Cs3LiSn4 (P-1)
functional: r2SCAN
ρ: 4.06 g cm⁻³
energy relative to competing phases: 39 meV atom⁻¹
cohesion energy: 2.46 eV per atom

Li8SnAs (P-3m1), no spin
functional: PBE
ρ: 2.42 g cm⁻³
cohesion energy: 2.31 eV per atom
density of states at the Fermi energy: 0.15 per eV per atom

Lu3BiPd2N3 (P4/mmm)
functional: PBE
ρ: 11.77 g cm⁻³
energy relative to competing phases: 91 meV atom⁻¹
cohesion energy: 5.43 eV per atom
density of states at the Fermi energy: 0.25 per eV per atom

NaPt2In (Fm-3m)
functional: r2SCAN
ρ: 12.92 g cm⁻³
cohesion energy: 4.07 eV per atom
density of states at the Fermi energy: 0.45 per eV per atom

CaY3H6 (R-3m, no. 166), NSP calculation
functional: PBE
ρ: 3.59 g cm⁻³
cohesion energy: 3.42 eV per atom
density of states at the Fermi energy: 0.40 per eV per atom

I2O5 (P21)
functional: r2SCAN+D4
ρ: 5.10 g cm⁻³
energy relative to competing phases: 39 meV atom⁻¹
experiment: I2O5 (P21/c): density = 5.08 g/cm³

Ca2WPN5 (P4/nmm, no. 129)
functional: r2SCAN
ρ: 5.34 g cm⁻³
cohesion energy: 5.38 eV per atom

cobaltosic oxide (I-4, no. 82)
functional: r2SCAN+U
ρ: 4.34 g cm⁻³
energy relative to competing phases: 269 meV atom⁻¹
experiment: Co3O4 (cubic, Fd-3m): density = 6.07 g/cm³ (298 K)

LiNbMoO6 (P-4, no. 81)
functional: r2SCAN
ρ: 4.78 g cm⁻³
energy relative to competing phases: 5 meV atom⁻¹
cohesion energy: 5.90 eV per atom

K2FeIO6 (R-3m, no. 166)
functional: r2SCAN+U
ρ: 4.61 g cm⁻³
energy relative to competing phases: 40 meV atom⁻¹

Sr2FeIrO6 (I4/mmm, no. 139)
functional: r2SCAN
ρ: 7.09 g cm⁻³
energy relative to competing phases: 14 meV atom⁻¹
cohesion energy: 5.32 eV per atom
density of states at the Fermi energy: 0.28 per eV per atom

ZrNbNi2Ga2 (P-62m, no. 189)
functional: r2SCAN
ρ: 8.18 g cm⁻³
cohesion energy: 5.07 eV per atom
density of states at the Fermi energy: 0.45 per eV per atom

NH4FeF3 (P-4m2, no. 115)
functional: r2SCAN+rVV10
ρ: 3.07 g cm⁻³
cohesion energy: 3.87 eV per atom

Co3Si (Fm-3m, no. 225)
functional: r2SCAN
ρ: 7.99 g cm⁻³
energy relative to competing phases: -1 meV atom⁻¹
cohesion energy: 4.95 eV per atom
density of states at the Fermi energy: 0.70 per eV per atom

Na2Se (P-62m)
functional: r2SCAN+rVV10
ρ: 2.97 g cm⁻³
energy relative to competing phases: 28 meV atom⁻¹
cohesion energy: 2.88 eV per atom
experiment: Na2Se (Fm-3m): density = 2.5 g/cm³, cohesive energy = 2.72 eV per atom (heats of formation)

YCoGa4 (Pmma, no. 51)
functional: r2SCAN
ρ: 7.13 g cm⁻³
energy relative to competing phases: 34 meV atom⁻¹
cohesion energy: 3.83 eV per atom
density of states at the Fermi energy: 0.26 per eV per atom

LaBi (Fm-3m)
functional: PBE
ρ: 7.82 g cm⁻³
energy relative to competing phases: -199 meV atom⁻¹
cohesion energy: 4.45 eV per atom
density of states at the Fermi energy: 0.126 per eV per atom

W2O5 (C2/c)
functional: r2SCAN+U
ρ: 9.04 g cm⁻³

Cs2RbCaCl5 (Pmc2_1, no. 26)
functional: r2SCAN+rVV10
ρ: 2.89 g cm⁻³
energy relative to competing phases: 34 meV atom⁻¹
cohesion energy: 3.73 eV per atom

Ba2Mn4GeP3 (P4/mmm, no. 123)
functional: r2SCAN
ρ: 5.08 g cm⁻³
energy relative to competing phases: 27 meV atom⁻¹
cohesion energy: 3.99 eV per atom
density of states at the Fermi energy: 0.18 per eV per atom

Ni2BeSi2 (P-3m1)
functional: PBEsol
ρ: 5.43 g cm⁻³
density of states at the Fermi energy: 0.22 per eV per atom

KCuMnS2 (Cccm, no. 66)
functional: r2SCAN
ρ: 3.62 g cm⁻³
cohesion energy: 3.81 eV per atom

RbSbTe2 (R-3m, no. 166)
functional: r2SCAN
ρ: 5.09 g cm⁻³
energy relative to competing phases: 13 meV atom⁻¹
cohesion energy: 2.57 eV per atom

Ba2GaTaO6 (Cmcm, no. 63)
functional: r2SCAN
ρ: 7.83 g cm⁻³
energy relative to competing phases: 15 meV atom⁻¹
cohesion energy: 6.19 eV per atom

Sb4As2Te3 (P-3m1, no. 164)
functional: r2SCAN+rVV10
ρ: 6.40 g cm⁻³
energy relative to competing phases: 34 meV atom⁻¹
cohesion energy: 2.80 eV per atom
density of states at the Fermi energy: 0.06 per eV per atom

TlSmSe2 (R-3m, no. 166)
functional: PBE
ρ: 6.94 g cm⁻³
energy relative to competing phases: -61 meV atom⁻¹
experiment: TlSmSe2 (monoclinic): density = 6.94 g/cm³ (X-ray)

Sr2N3 (Cc, no. 9), NSP calculation
functional: r2SCAN
ρ: 4.17 g cm⁻³
cohesion energy: 4.15 eV per atom
density of states at the Fermi energy: 0.477 per eV per atom

ZrOs2Si2 (Pbcm, no. 57)
functional: r2SCAN
ρ: 11.73 g cm⁻³
energy relative to competing phases: 49 meV atom⁻¹
cohesion energy: 6.90 eV per atom
density of states at the Fermi energy: 0.32 per eV per atom

InMo3S3 (P6_3/m, no. 176)
functional: r2SCAN
ρ: 5.69 g cm⁻³
energy relative to competing phases: 27 meV atom⁻¹
cohesion energy: 4.63 eV per atom

RaBaBr4 (I41/amd)
functional: r2SCAN+rVV10
ρ: 4.86 g cm⁻³
energy relative to competing phases: 27 meV atom⁻¹
cohesion energy: 4.15 eV per atom

Sr2MgUO6 (C2/m, no. 12)
functional: r2SCAN
ρ: 6.42 g cm⁻³
energy relative to competing phases: 14 meV atom⁻¹
cohesion energy: 6.08 eV per atom

Pa2TcCu (Fm-3m, no. 225)
functional: r2SCAN
ρ: 13.03 g cm⁻³
energy relative to competing phases: 199 meV atom⁻¹
cohesion energy: 5.71 eV per atom
density of states at the Fermi energy: 1.36 per eV per atom